First-principles data

HSE06 predicts that Mg_In + H near the interface of amorphous HfO$_2$ on amorphous In$_2$O$_3$ (in the amorphous In$_2$O$_3$, 3.0 Å away from interface 1) (remark: one site in one model; a metastable level; the glass itself may hold the carrier; its depth differs with its charge; this method missed its lab check) has a transition level above valence band of amorphous In2O3 (+2/+1) of 1.82 eV.
RPBE//rev-vdW-DF2 gives the reaction RuH2(PF3)2* → RuH2(PF3)* + PF3* on Ru/Si-terminated CsCl-type RuSi(110) (remark: this method puts whole depositions too far uphill) a reaction energy (each species adsorbed separately) of 0.02 eV.
r2SCAN+rVV10 gives a gain peak (mostly the scissor of NH2 bonded to Hf and N) in the infrared difference spectrum (after less before, reacting groups only, field normal to the surface, 20 cm-1 line width) of the step O-HfCl3* + N2H4 → O-HfCl2(NHNH2)* + HCl (earlier: HfCl4 binds at O-H and loses Cl as HCl) on α-cristobalite SiO$_2$(101) slab bearing 4.9 single silanols (≡Si-OH) per square nanometer of surface (simulation cell of 1.6 nm²) (remark: such values missed their lab check in r2SCAN+rVV10; the product may have lower forms) a harmonic wavenumber of 1631 cm-1.
HSE06 predicts that an O vacancy near the interface of amorphous HfO2 on amorphous InGaZn4O7 (2.9 Å into the amorphous InGaZn4O7 from interface 2, at a site bonded to 1 Ga + 3 Zn) (remark: one site in one model; shallow levels aren't counted; a lower structure may be missing) has a stable charge across the gap of amorphous InGaZn4O7 of 2 e.
RPBE//rev-vdW-DF2 predicts that the bond scission of adsorbed SiH$_3$SiH that gives SiH$_3$* and SiH* on Si-terminated WSi$_2$(112) with the tetragonal crystal structure has an activation barrier from the adsorbed reactant of 0.64 eV.
LDA gives wurtzite GaN with Mg on 16.7% of the cation sites and Hf on 16.7% of the cation sites (stress-free, one quasi-random Ga32Mg8Hf8N48 cell) (remark: not checked against measurements) an electromechanical coupling kt² of 9.5 %.
G0W0@r2SCAN + r2SCAN relaxation energies gives the point defect $\mathrm{Ta_{i}}$ in Si$_2$ON$_2$ [Cmc2$_1$, No. 36] (remark: a lower state may be missing; spin-orbit coupling matters here, and is left out; less sure for a partly filled d or f shell; the host's gap may be too narrow; not converged with the cell's size; not checked against measurements) a transition level above valence band (0/-1) of 5.07 eV and a transition level above valence band (-1/-2) of 6.17 eV.
rev-vdW-DF2 predicts that the band of the Si-Cl stretch of Cl bonded to Si (mixed with the motion of the slab's own bonds; one mode per cell) at the reacting site before the step Cl* + H* → HCl(g) (at neighbouring atoms of two dimers in one row (Si-Cl and Sn-H)) on otherwise pristine 2×1-reconstructed silicon (001) surface (simulation cell of 2.4 nm²) (remark: not checked against measurements) has an infrared intensity (per cell, field normal to the surface) of 27 km/mol.
RPBE//rev-vdW-DF2 predicts that Al(CH$_2$CHCH$_2$)Cl$_2$(a) → Al(CH$_2$CHCH$_2$)Cl(a) + Cl(a) on RhAl(110)-Al/Rh has an activation barrier from the adsorbed reactant of 0.13 eV and an energy of the transition state relative to the gas-phase reactant of -0.96 eV.
PBEsol predicts that disorder due to antisite defects in PtSi [Pnma, No. 62] (long-range atomic order 0.76, ordered limit 1, random limit 0) (remark: the perfect host distorts too; the lattice partly rebuilt itself on relaxing; a cell changed shape, which a film might not allow) has a density of states at the Fermi level of 0.27 states/(eV atom) and an energy above the perfect crystal of 0.165 eV/atom.
r2SCAN gives N on O's site in amorphous In-Ga-Zn oxide (In:Ga:Zn = 1:3:2) (Fermi level at the conduction band minimum, against ½N2 and ½O2) (remark: a learned potential made the glass; not checked against measurements, and a related check on crystals missed) a standard deviation over sites of the formation energy (charge +1) of 0.32 eV and a standard deviation over sites of the formation energy (charge -1) of 0.26 eV.
r2SCAN predicts that a Zn atom (bonded to 4 O; to 5 O without the defect; 2.66 Å from the defect) at an O vacancy holding one H (charge -1; as H on metal; the missing O was bonded to 3 In and 1 Zn; nearest metals In at 1.7 Å, Zn at 2.0 Å, Zn at 2.2 Å, Zn at 2.7 Å and Zn at 3.0 Å) in In-Zn-O in the amorphous phase (In:Zn at. ratio 1:3) (remark: such values missed their lab check; a learned potential made the glass; it may ionize in a larger cell; metals trap two of the electrons, and in HSE06 such forms are almost never as stable as charge +1) has a quadrupole coupling C_Q of ⁶⁷Zn of 14.6 MHz and a field-gradient asymmetry η of 0.49.
r2SCAN+rVV10 gives a full inhibitor layer of butanoic acid (bound by nPrCOOH + OH* → C4H7O2* + H2O) on non-crystalline HfO$_2$ with 6.7 surface OH groups per square nanometer (1.19 nm² slab cell, inhibitor loading 5.0 molecules/nm²) (remark: one patch of a glass that a learned potential made) a mean length of the O-Hf bonds to the surface of 2.21 Å, a mean length of the C-Hf bonds to the surface of 2.71 Å, a mean Bader charge of a molecule's largest adsorbed fragment of -0.75 e and a change in the cell's dipole moment from the uninhibited surface (positive if its positive end points outward) of 0.45 e Å.
ωB97X-D3(BJ) predicts that gaseous ZnMe(CH2Ph)⁻ (doublet, anion of: (benzyl)(methyl)zinc) (remark: the ion is at best metastable) has a Hirshfeld charge on the Zn atom of -0.03 e, a Hirshfeld charge on the methyl ligand of -0.40 e, a Hirshfeld charge on the benzyl ligand of -0.56 e, a Hirshfeld spin population on the Zn atom of 0.71, a Hirshfeld spin population on the methyl ligand of 0.13 and a Hirshfeld spin population on the benzyl ligand of 0.16.
PBEsol ΔSCF on r2SCAN geometries gives a $\mathrm{Cl_{S}}$-$\mathrm{H_{i}}$ pair in 2H-WS$_2$ [P6$_3$/mmc, No. 194] (2H polytype, at the measured lattice, charge 0, atom: W with 1 H at 1.62 Å and 5 S at 2.38 to 2.39 Å, 1.6 Å from the defect) (remark: such values missed their lab check, which had only other elements) a core-level W 4f binding-energy shift (relative to the perfect crystal) of -0.66 eV.
RPBE gives a 4-atom Sn cluster on Ti(0001) (lowest form found, unreacted with the surface) (remark: the same calculation in r2SCAN+rVV10 missed its lab check; the slab's magnetism may be an artefact) a binding energy per atom against isolated adatoms (positive if bound) of 0.01 eV, an energy to detach one atom as an isolated adatom of -0.02 eV, a binding energy per atom against free atoms (positive if bound) of 3.80 eV and an energy to split into adsorbed clusters of 2 and 2 atoms of -0.10 eV.
ωB97X-D3(BJ) predicts that the gas-phase oxidative addition RhCp + CH4 → RhH(CH3)Cp has a C-H distance (broken bond, in the product) of 2.32 Å, a C-H Mayer bond order (broken bond, in the product) of 0.07, a Rh-C distance (new bond in the product) of 2.02 Å, a Rh-C Mayer bond order (new bond in the product) of 0.97, a Rh-H distance (new bond in the product) of 1.55 Å and a Rh-H Mayer bond order (new bond in the product) of 0.87.
rev-vdW-DF2 predicts that (CH$_3$)$_3$CNH on Mo(321) has a shortest bond from adsorbate N to surface Mo of 2.15 Å, a C-C bond length within the adsorbate of 1.53 Å and a C-N bond length within the adsorbate of 1.50 Å.
r2SCAN gives an In atom (bonded to 6 O; to 5 O without the defect; 3.69 Å from the defect) at interstitial H (charge +1; as a hydroxyl; nearest metals In at 2.6 Å, In at 2.6 Å, In at 2.7 Å, In at 3.2 Å and In at 3.5 Å) in amorphous In-Ga-Zn-O (In:Ga:Zn = 4:1:1) (remark: such values missed their lab check, which had only other elements; a learned potential made the glass; the structure isn't a minimum in HSE06) a quadrupole coupling C_Q of ¹¹⁵In of -238 MHz and a field-gradient asymmetry η of 0.36.
HSE06 on r2SCAN geometries gives an O atom (bonded to 3 Zn at 1.87 to 1.93 Å) in Ga-Zn-O in the amorphous phase (Ga:Zn at. ratio 1:5) (pristine structure from quench run 2) (remark: such values missed their lab check; a learned potential made the glass) a quadrupole coupling C_Q of ¹⁷O of 3.20 MHz.
PBEsol gives a substitutional Er impurity at the C site in 3C-SiC [F-43m] (net charge +3, off-centre Er in the optimised geometry, akin to an interstitial with an adjacent vacancy) (remark: from a small supercell, whose images affect the defect strongly) a distance from Er to Si (the 2 nearest Si among the neighbors of Er and of its starting site) of 2.45 Å, a stretching force constant between Er and Si (the 2 nearest Si among the neighbors of Er and of its starting site) of 13.6 eV/Å², a distance from Er to C (the 4 nearest C among the neighbors of Er and of its starting site) of 2.49 Å, a stretching force constant between Er and C (the 4 nearest C among the neighbors of Er and of its starting site) of 2.4 eV/Å², a distance from Er to Si (the 3rd to 4th nearest Si among the neighbors of Er and of its starting site) of 2.78 Å and a stretching force constant between Er and Si (the 3rd to 4th nearest Si among the neighbors of Er and of its starting site) of 6.0 eV/Å².
r2SCAN+rVV10 gives a top Al atom (originally bonded to 5 F) carrying 2 I (the surface has 2 F fewer) on α-AlF$_3$(01$\bar{1}$2) at its fivefold-coordinated site (cell area 1.92 nm²) (remark: a state may be metastable) a Bader charge of the Al atom of 2.57 e, a total Bader charge of the ligands of -1.36 e, an outward displacement of the Al atom of 0.19 Å, a length of the Al atom's shortest bond to the surface of 1.74 Å and a number of the Al atom's remaining bonds to the surface of 4.
LDA on r2SCAN+rVV10 geometries gives a free-standing (100) film of 6 cation layers cut from polar orthorhombic (Pca21) ZrO2 (polar axis c, 1×2 cell, bare, doped with 2 N for O and 1 O vacancy per 51 Å² cell, dopants in the second cation layer) (remark: the same calculation in r2SCAN+rVV10 missed its lab check; the doped film is only metastable; the doped film is only metastable with the dopants in the middle) a segregation energy from the film's middle (negative if favorable) of -0.246 eV per N.
LDA predicts that polar orthorhombic (Pca21) Hf0.5Zr0.5O2 with Al on 6.25% of the cation sites and compensating vacancies on 1.56% of the O sites ((001) film at 0% biaxial strain, one quasi-random Hf15Zr15Al2O63 cell, single domain, axis 1 the long one and 3 along the polarization as counted from fluorite) (remark: not checked against measurements) has a piezoelectric constant d33,f of a clamped film (along its normal) of -3.29 pm/V.